Simulation summary

1. Cu3AgBr4 (space group P-43m): GFN1-xTB (tight binding) electron effective mass 0.43 mₑ
2. Na2Li2ScNbN4 (space group Pm): DFT (PBEsol) electron effective mass 0.42 mₑ
3. tungsten disulfide (space group P63/mmc), 2D form, number of layers: 1: DFT (PBE) electron effective mass 0.32 mₑ
4. InAlAs2 (space group Cm): PBEsol+D3(BJ) electron effective mass 0.05 mₑ
5. Sc2Ge2S5 (space group P-3m1), sheet, 2 layers: rev-vdW-DF2 electron effective mass 0.26 mₑ
6. CaCd2C3N6 (space group C2/m): r2SCAN meta-GGA electron effective mass 0.67 mₑ
7. Pb4SnSe5 (space group I4/mmm): r2SCAN meta-GGA electron effective mass 0.14 mₑ
8. Sn3SiS8 (space group C2/m): rVV10 electron effective mass 0.40 mₑ
9. titanium orthosilicate (space group Pmc21): rev-vdW-DF2 (remark: doubtful) electron effective mass 2.46 mₑ
10. WSSe (space group R3m), 2D form, 3L: PBE+D3(BJ) (remark: doubtful: the gap is so narrow that the bands may be inverted) electron effective mass 0.64 mₑ
11. AlGa3F12 (space group Im-3m): DFT (PBEsol) electron effective mass 0.44 mₑ
12. Li2TaNbO6 (space group C2): DFT (PBE) (remark: doubtful) electron effective mass 4.06 mₑ